Simulation summary

1. Ga-Zn-O in the amorphous phase (Ga:Zn at. ratio 1:2), Ga atom (bonded to 4 O; 3.59 Å from the defect) at an O vacancy with one H 2.6 Å away (charge -1; as H on metal; the missing O was bonded to 4 Zn; the metals nearest to the vacant site are Zn at 1.5 Å, Zn at 1.6 Å, Zn at 1.8 Å, Zn at 2.1 Å and Zn at 3.5 Å): r²SCAN (remark: not checked against measurements; a learned potential made the glass; metals trap two of the electrons, and in HSE06 such forms are almost never as stable as charge +1; without the cell's charged background, about 0.2 eV higher per unit of positive charge; with the core hole its sign may differ) initial-state Ga 1s binding-energy shift (relative to its element's mean in the defect-free film) -0.05 eV, initial-state Ga 1s binding-energy shift (relative to the same atom without the defect) -0.06 eV
2. amorphous In-Ga oxide (In:Ga = 2:1), Ga atom (neighbours O at 1.80, 1.84, 1.86 and 1.94 Å; nearest metal In at 3.11 Å; 3.66 Å from the defect) at an O vacancy (charge +2; the missing O was bonded to 4 In; nearest metals In at 1.8 Å, In at 2.3 Å, In at 2.5 Å, In at 2.8 Å and Ga at 3.5 Å): r²SCAN (remark: not checked against measurements; a learned potential made the glass; includes a lasting rearrangement of the glass; without the cell's charged background, about 0.2 eV higher per unit of positive charge; with the core hole its sign may differ) initial-state Ga 1s binding-energy shift (relative to its element's mean in the defect-free film) 0.28 eV, initial-state Ga 1s binding-energy shift (relative to the same atom without the defect) 0.45 eV
3. In-Ga-O in the amorphous phase (In:Ga at. ratio 1:2), Ga atom (bonded to 5 O; to 4 O without the defect; 3.82 Å from the defect) at interstitial H (charge +1; as a hydroxyl; nearest metals Ga at 2.5 Å, Ga at 2.6 Å, Ga at 2.8 Å, Ga at 2.9 Å and In at 3.1 Å): r²SCAN (remark: not checked against measurements; a learned potential made the glass; includes a lasting rearrangement of the glass; without the cell's charged background, about 0.2 eV higher per unit of positive charge; with the core hole its sign may differ) initial-state Ga 1s binding-energy shift (relative to its element's mean in the defect-free film) 0.19 eV, initial-state Ga 1s binding-energy shift (relative to the same atom without the defect) -0.01 eV
4. amorphous Ga2O3 (a-Ga2O3), Ga atom (bonded to 5 O; 3.03 Å from the defect) at interstitial H (charge -1; as a hydroxyl; nearest metals Ga at 2.4 Å, Ga at 2.6 Å, Ga at 3.0 Å, Ga at 3.4 Å and Ga at 3.4 Å): r²SCAN (remark: not checked against measurements; a learned potential made the glass; metals trap two of the electrons; includes a lasting rearrangement of the glass; without the cell's charged background, about 0.2 eV higher per unit of positive charge; with the core hole its sign may differ) initial-state Ga 1s binding-energy shift (relative to its element's mean in the defect-free film) -0.16 eV, initial-state Ga 1s binding-energy shift (relative to the same atom without the defect) 0.12 eV
5. In-Ga-O in the amorphous phase (In:Ga at. ratio 1:5), Ga atom (bonded to 4 O; 2.61 Å from the defect) at an O vacancy (charge 0; the missing O was bonded to 1 In and 2 Ga; nearest metals Ga at 1.4 Å, In at 1.7 Å, Ga at 2.6 Å, Ga at 3.5 Å and Ga at 3.5 Å): r²SCAN (remark: not checked against measurements; a learned potential made the glass; includes a lasting rearrangement of the glass; with the core hole its sign may differ) initial-state Ga 1s binding-energy shift (relative to its element's mean in the defect-free film) 0.11 eV, initial-state Ga 1s binding-energy shift (relative to the same atom without the defect) 0.44 eV
6. amorphous 1:4:1 indium-gallium-zinc oxide, Ga atom (bonded to 4 O; to 5 O without the defect; 3.45 Å from the defect) at an O vacancy (charge +2; the missing O was bonded to 1 In, 1 Ga and 1 Zn; nearest metals Ga at 2.0 Å, Zn at 2.3 Å, In at 2.8 Å, Ga at 3.1 Å and Zn at 3.1 Å): r²SCAN (remark: not checked against measurements; a learned potential made the glass; includes a lasting rearrangement of the glass; without the cell's charged background, about 0.2 eV higher per unit of positive charge; with the core hole its sign may differ) initial-state Ga 1s binding-energy shift (relative to its element's mean in the defect-free film) 0.14 eV, initial-state Ga 1s binding-energy shift (relative to the same atom without the defect) 0.22 eV
7. amorphous Ga-Zn oxide (Ga:Zn = 5:1), Ga atom (bonded to 4 O; 2.89 Å from the defect) at interstitial H (charge -1; as a hydroxyl; nearest metals Ga at 2.4 Å, Ga at 2.5 Å, Ga at 2.5 Å, Ga at 2.7 Å and Ga at 2.9 Å): r²SCAN (remark: not checked against measurements; a learned potential made the glass; metals trap two of the electrons; includes a lasting rearrangement of the glass; without the cell's charged background, about 0.2 eV higher per unit of positive charge; with the core hole its sign may differ) initial-state Ga 1s binding-energy shift (relative to its element's mean in the defect-free film) 0.15 eV, initial-state Ga 1s binding-energy shift (relative to the same atom without the defect) 0.12 eV
8. amorphous 3:2:1 indium-gallium-zinc oxide, Ga atom (bonded to 4 O; to 5 O without the defect; 2.32 Å from the defect) at an O vacancy with one H 2.4 Å away (charge -1; as H on metal; the missing O was bonded to 1 In, 1 Ga and 2 Zn; the metals nearest to the vacant site are In at 1.7 Å, In at 1.9 Å, Ga at 2.5 Å, In at 2.5 Å and In at 3.4 Å): r²SCAN (remark: not checked against measurements; a learned potential made the glass; it may ionize in a larger cell; metals trap two of the electrons, and in HSE06 such forms are almost never as stable as charge +1; without the cell's charged background, about 0.2 eV higher per unit of positive charge; with the core hole its sign may differ) initial-state Ga 1s binding-energy shift (relative to its element's mean in the defect-free film) 0.57 eV, initial-state Ga 1s binding-energy shift (relative to the same atom without the defect) 0.11 eV
9. amorphous 2:3:1 indium-gallium-zinc oxide, Ga atom (with a share of the trapped electrons; neighbours O at 1.87, 1.89 and 1.90 Å; nearest metal Ga at 2.60 Å; 1.55 Å from the defect) at an O vacancy with one H 2.1 Å away (charge -1; as H on metal; the missing O was bonded to 1 In and 2 Ga; the metals nearest to the vacant site are Ga at 1.6 Å, Ga at 1.6 Å, In at 2.3 Å, Ga at 3.5 Å and Ga at 3.8 Å): r²SCAN (remark: not checked against measurements; a learned potential made the glass; metals trap two of the electrons, and in HSE06 such forms are almost never as stable as charge +1; without the cell's charged background, about 0.2 eV higher per unit of positive charge; with the core hole its sign may differ) initial-state Ga 1s binding-energy shift (relative to its element's mean in the defect-free film) 0.04 eV, initial-state Ga 1s binding-energy shift (relative to the same atom without the defect) 0.26 eV
10. Ga-Zn-O in the amorphous phase (Ga:Zn at. ratio 1:1), Ga atom (bonded to 4 O; 3.96 Å from the defect) at interstitial H (charge -1; as H on metal; nearest metals Zn at 1.6 Å, Zn at 2.2 Å, Zn at 2.4 Å, Zn at 2.8 Å and Ga at 2.8 Å): r²SCAN (remark: not checked against measurements; a learned potential made the glass; usually not the lowest form at this charge; includes a lasting rearrangement of the glass; without the cell's charged background, about 0.2 eV higher per unit of positive charge; with the core hole its sign may differ) initial-state Ga 1s binding-energy shift (relative to its element's mean in the defect-free film) 0.18 eV, initial-state Ga 1s binding-energy shift (relative to the same atom without the defect) 0.16 eV
11. Ga-Zn-O in the amorphous phase (Ga:Zn at. ratio 2:1), Ga atom (bonded to 4 O; to 5 O without the defect; 2.21 Å from the defect) at an O vacancy (charge +2; the missing O was bonded to 2 Ga and 1 Zn; nearest metals Ga at 1.9 Å, Ga at 2.2 Å, Zn at 2.5 Å, Ga at 3.4 Å and Ga at 3.5 Å): r²SCAN (remark: not checked against measurements; a learned potential made the glass; without the cell's charged background, about 0.2 eV higher per unit of positive charge; with the core hole its sign may differ) initial-state Ga 1s binding-energy shift (relative to its element's mean in the defect-free film) 0.55 eV, initial-state Ga 1s binding-energy shift (relative to the same atom without the defect) 0.50 eV